Calculated properties

An In atom (bonded to 6 O at 2.08 to 2.40 Å) in amorphous InGaZnO₄ quenched at 270 K/ps (no defects, quench #6) was studied in r2SCAN (remark: such values missed their lab check, which had only other elements; a learned potential made the glass; the sign means little, as η is near 1), where its quadrupole coupling C_Q of ¹¹⁵In equals 188 MHz and its field-gradient asymmetry η equals 0.95.
Within r²SCAN with semicore states, an In atom (bonded to 6 O at 2.07 to 2.43 Å) in amorphous In-Ga oxide (In:Ga = 3:1) (defect-free, quenched sample 2) (remark: such values missed their lab check, which had only other elements; a learned potential made the glass; the sign means little, as η is near 1) is found to have a quadrupole coupling C_Q of ¹¹⁵In of -193 MHz.